Formula  Space group  System  Functional  Remark  Change in work of separation per Ga solute atom vs. the undoped crystal, without surface relaxation [eV]  Critical stress σc for rigid cleavage, estimated at the r²SCAN peak-stress opening [GPa]  Estimated change in peak cohesive stress (σ_max − σ_max,pure)/σ_max,pure at the r2SCAN peak-traction opening [%]
Co1 Si2  Fm-3m, #225  brittle cleavage along a (111) sheet of Ga solutes occupying Si lattice sites, CaF2-type structure, Ga areal density 2.05 nm⁻² or 1 per 4 in-plane primitive cells, neutral supercell, cut between layers spaced 1.53 Å, Si outermost on both faces  PBEsol on rescaled r2SCAN geometries  not checked against measurements  -0.42  27.4  -6.0